First-principles data

Calculations on LaAgCrO4 (P4/nmm) with PBE+U yield a largest spin moment on one atom of 2.630 μB.